KSi2N3 (Cmc21) was studied in a learned potential, quasi-harmonic to first order, on a structure that the potential relaxed and DFT didn't, where its thermal expansion coefficient along the c axis at 300 K from a machine-learned potential equals 3.8 ppm/K.
Within a learned potential, quasi-harmonic to first order, on a structure that the potential relaxed and DFT didn't, orthorhombic ReOs6 (Pnma) is found to have a thermal expansion coefficient along the c axis at 300 K from a machine-learned potential of 3.8 ppm/K.